Simulation summary

Formula & Symmetry & Case & Method & Remark & Result \\
\hline
Ti3Ru2Ag2 & I4/mmm & - & DFT-r2SCAN & - & formation energy -0.4 eV atom⁻¹ \\
Co5Al4P2 (0001) & P-3m1 & slab: large & RPBE & - & E_ads of COOH (RPBE) 0.37 eV \\
Ge15P8Te4 & Pm-3n & face: (1 0 0) & a learned potential, on slabs that it relaxed and DFT didn't & - & average surface energy of the equilibrium crystal shape from slabs relaxed with a machine-learned potential rather than DFT 0.64 J/m^2; Wulff area fraction of the main facet family from slabs relaxed with a machine-learning potential but not with DFT 38 %; flatness of the equilibrium crystal shape from slabs relaxed with a machine-learning potential rather than DFT 1; equilibrium morphology elongation (slabs optimised with an ML potential, not with DFT) 1; Wulff particle sphericity Ψ (surface slabs relaxed by a machine-learning force field, not DFT) 0.96; Wulff area fraction of {100} from slabs relaxed with a machine-learned potential and not with DFT 14 % \\
Fe3Al2Si4 (113) & Cmcm & spin-paired calculation & DFT-r2SCAN & - & workfunction 4.6 eV \\
SrHfO3 (strontium hafnate) & Pnma & - & r²SCAN+rVV10 & - & atomic volume 14 Å³/atom \\
Li7BiS2 (103) & I4/mmm & - & r²SCAN+rVV10 & - & γ_surf 0.5 J/m^2 \\
Ti3C2N & P4/nmm & - & DFT-r2SCAN & - & magnetization M 0.0 μ_B/atom \\
Cd5O2(PO4)2 & P21/c & - & r²SCAN+rVV10 & - & D_calc 6.18 g/cc; E_hull (compound itself excluded from the hull) 44 meV atom⁻¹; cohesive energy per atom 4.32 eV atom⁻¹ \\
TbGa3 & P63/mmc & point defect H_{i} & DFT-r2SCAN & 4f moments left out & binding energy of a single interstitial H atom -0.50 eV; volume occupied by a single inserted H atom 1.8 Å3; ΔM_tot of the cell on adding one H atom 0.00 μB \\
Ho3YBe4Si4 & P-3m1 & - & DFT-r2SCAN & - & average energy of a set of vacancies 2.66 eV \\
ScHf6Pt7Ge7 & R3 & - & DFT-r2SCAN & - & D_calc 12.08 g/cc; E_hull (compound itself excluded from the hull) 236 meV atom⁻¹; cohesive energy per atom 6.04 eV atom⁻¹; total DOS at the Fermi energy 0.35 per eV per atom \\
Sc3As2Te & I4/mmm & - & DFT-r2SCAN & - & magnetization M 0.0 μ_B/atom \\
Ca4CuHf3O12 & P-1 & - & DFT-r2SCAN & - & D_calc 6.47 g/cc; cohesive energy per atom 6.35 eV atom⁻¹; total DOS at the Fermi energy 0.135 per eV per atom \\
CoSb3 (cobalt triantimonide) & Pnnm & (010) surface plane, slab: large & learned potential, on a structure that it relaxed and DFT didn't & - & ΔE_H* (MLFF energy and relaxation, not DFT-relaxed) -0.01 eV; ΔE_S* (MLFF energy and relaxation, not DFT-relaxed) -0.64 eV; MLIP-predicted adsorption energy difference (H minus S) at the MLIP-optimized geometry without DFT reoptimization 0.63 eV \\
LaCo2B2 & I4/mmm & - & DFT-r2SCAN & - & formation energy -0.4 eV atom⁻¹ \\
Sr10PbBi4HfO24 & P-1 & Na on Sr's site & r²SCAN, against HSE06's band edges & - & donor energy level below the bottom of the conduction band 1.46 eV; deepest defect energy level (above the VBM or below the CBM, whichever is closer) 1.03 eV; acceptor energy level EA measured from the top of the valence band 1.03 eV \\